Computed values

Sn3Fe2ZnCu6S12 (I-4, no. 82)
functional: r²SCAN
sizes of spin moments (with spin-orbit coupling, Fe): 3.22 μB

La4CoAg intermetallic (P21/m, no. 11)
functional: r²SCAN
field gradient Vzz (Co): 4.96 ×10²¹ V/m²
field gradient's asymmetry (Co): 0.94
quadrupole coupling size (Co): 50.4 MHz
highest NQR line (Co): 9.77 MHz
field gradient Vzz (Ag): 6.65 ×10²¹ V/m²
field gradient's asymmetry (Ag): 0.45

Y2Pt3 intermetallic (C2/m, no. 12)
functional: r²SCAN
remark: metallic, and in good metals electrons carry most of the heat
bulk over shear modulus: 3.05
longitudinal sound speed: 3.91 km/s
transverse sound speed: 1.87 km/s
mean sound speed: 2.10 km/s
Debye temperature: 229 K
minimum lattice thermal conductivity: 0.57 W/(m K)

Bi2S2BrCl (Pmm2, no. 25)
functional: r2SCAN+rVV10
field gradient Vzz (Br): -20.5 ×10²¹ V/m²
field gradient's asymmetry (Br): 0.14
quadrupole coupling size (Br): 153 MHz
highest NQR line (Br): 76.9 MHz
field gradient Vzz (Cl): -8.61 ×10²¹ V/m²
field gradient's asymmetry (Cl): 0.23

calcium lanthanum copper sulfide (CaLaCuS3) (Pnma, no. 62)
functional: HSE
calculated least direct gap: 2.44 eV
calculated band gap with spin-orbit coupling: 2.43 eV

CsNiInF6 (Imma)
functional: r2SCAN+U
electron effective mass: 0.61 electron masses

C9H13F6N2O2PRu (P1, no. 1)
functional: r2SCAN+rVV10 shifted to the HSE06 gap
refractive index at long wavelengths: 1.66
electronic permittivity: 2.77
refractive index at 589 nm: 1.69
birefringence at long wavelengths: 0.146
birefringence at 589 nm: 0.167
Abbe number: 39

cesium rubidium plutonium oxide (Cs4RbPu3O12) (I4/mmm, no. 139)
functional: r²SCAN
hole mass (in the ab plane): 8.0 m_e
hole mass (along c): 2.4 m_e

MgNi3Sn2 intermetallic (P6/mmm, no. 191)
functional: r²SCAN
plasma frequency: 4.43 eV
rms Fermi velocity: 4.38 ×10⁵ m/s
resistivity times mean free path: 12.6 ×10⁻¹⁶ Ω m²
lowest plasma frequency: 3.45 eV
highest plasma frequency: 5.91 eV
resistivity times mean free path along best axis: 8.24 ×10⁻¹⁶ Ω m²

Hf3Au2Al intermetallic (Fd-3m, no. 227)
functional: r²SCAN
elastic constant (C11): 199 GPa
elastic constant (C12): 115 GPa
elastic constant (C44): 58.3 GPa

Y4Pt5Cu intermetallic (C2/m, no. 12)
functional: r²SCAN
reflectance (450 nm): 50 %
reflectance (550 nm): 46 %
reflectance (633 nm): 47 %
reflectance (650 nm): 48 %

Gd5O10Se2Br3 (C2/m, no. 12)
functional: r²SCAN
electrons per atom (filled shells, Gd 5d): 1.2
band centre from the valence band top (filled shells, Gd 5d): -2.49 eV
electrons per atom (filled shells, Gd 4f): 7.1
band centre from the valence band top (filled shells, Gd 4f): -2.67 eV
electrons per atom (filled shells, Se 4p): 2.1
band centre from the valence band top (filled shells, Se 4p): -5.41 eV

Ga2Li2GeS6 (Fdd2, no. 43)
functional: r²SCAN
bulk modulus: 34 GPa

CaZn6Ga2 (P4/mmm)
functional: r²SCAN
quadrupole coupling size (Ga): 12.7 MHz
highest NQR line (Ga): 6.33 MHz

KNa2P3O6N3H3·2H2O (P-1, no. 2)
functional: r²SCAN
energy above hull: 62 meV/atom
cohesive energy: 4.29 eV/atom
density: 2.33 g/cm³

nickel rhodium sulfide (NiRhS4) (P21/c, no. 14)
functional: r²SCAN
field gradient Vzz (Ni): -5.03 ×10²¹ V/m²
field gradient's asymmetry (Ni): 0.38
quadrupole coupling size (Ni): 19.7 MHz
highest NQR line (Ni): 10.1 MHz
field gradient Vzz (Rh): -3.01 ×10²¹ V/m²
field gradient's asymmetry (Rh): 0.58

C8H24FeN2Se10Sn4 (I-4, no. 82)
functional: r2SCAN+rVV10
magnetic moment: 0.1 μB per atom

sodium cadmium indium oxide (NaCd2InO4) (I-42m, no. 121)
functional: HSE
calculated least direct gap: 1.98 eV
calculated band gap with spin-orbit coupling: 1.97 eV

Y2Ni3Ge4 (Cmce)
functional: r²SCAN
interband ε2 (0.5 eV): 78
interband ε2 (0.75 eV): 47
interband ε2 (1 eV): 36
interband ε2 (1.25 eV): 31
interband ε2 (1.5 eV): 25
interband ε2 (2 eV): 19

erbium iron germanide (Er3FeGe3) (Cmcm, no. 63)
functional: r²SCAN
electrons per atom (filled shells, Er 5d): 2.2
band centre from the Fermi level (filled shells, Er 5d): -2.27 eV
electrons per atom (filled shells, Fe 3d): 6.6
band centre from the Fermi level (filled shells, Fe 3d): -2.63 eV
electrons per atom (filled shells, Ge 4s): 1.3
band centre from the Fermi level (filled shells, Ge 4s): -8.91 eV

SrTi4P6O24 (R-3, no. 148)
functional: HSE06 + SOC
electron mass in the lightest direction: 14 m_e
electron mass in the heaviest direction: 35 m_e
electron density of states mass: 24 m_e
effective density of conduction states at 300 K: 2.9e+21 per cm³
hole mass: 14 m_e
hole mass in the lightest direction: 9.7 m_e

USrS2F (P4/nmm, no. 129)
functional: r²SCAN
sizes of spin moments (with spin-orbit coupling, U): 2.11 μB

sodium sulfide (NaS3) (P21/c, no. 14)
functional: r²SCAN
formation energy: -0.5 eV per atom

Ca2Mg3Ga intermetallic (R-3m, no. 166)
functional: r²SCAN
nearest neighbours (Mg–Mg): 3.00 Å
nearest neighbours (Mg–Ga): 3.02 Å
nearest neighbours (Ca–Mg): 3.51 Å

Ce6BO6N3 (P21)
functional: r²SCAN
magnetic moment: 0.2 μB per atom

Fe5Co (C2/m)
functional: r²SCAN
mean Bader basin volume (Fe): 11.5 Å³
mean Bader basin volume (Co): 11.9 Å³

Cr3PtN (P-4m2)
functional: r²SCAN
shear modulus: 94.0 GPa
Young's modulus: 237 GPa
Poisson ratio: 0.26
density: 9.80 g/cm³
hydrostatic bulk modulus: 165 GPa
universal anisotropy index: 0.06

BaRhGa intermetallic (P213, no. 198)
functional: r²SCAN
mean Bader charge (Ba): 1.20 e
mean Bader charge (Rh): -1.17 e
mean Bader charge (Ga): -0.04 e

Zr2Cu3Ga intermetallic (Fmmm, no. 69)
functional: r²SCAN
colour CIELAB (L*): 80
colour CIELAB (a*): -1
colour CIELAB (b*): 9
colour CIELAB (C*): 9

strontium vanadium oxide (Sr16V8O31) (P1, no. 1)
functional: r2SCAN+U shifted to the HSE06 gap
refractive index at long wavelengths: 2.27
electronic permittivity: 5.15
refractive index at 589 nm: 2.71
birefringence at long wavelengths: 0.313
birefringence at 589 nm: 1.382
onset of direct absorption at 1 per μm: 1.68 eV

ScTiAu4 intermetallic (P4/mmm, no. 123)
functional: r²SCAN
shear modulus: 50.1 GPa
Young's modulus: 135 GPa
Poisson ratio: 0.35
density: 13.9 g/cm³
hydrostatic bulk modulus: 148 GPa
universal anisotropy index: 2.7

TbCsP4O12 (P21, no. 4)
functional: HSE
remark: 4f levels left out
calculated band gap: 7.2 eV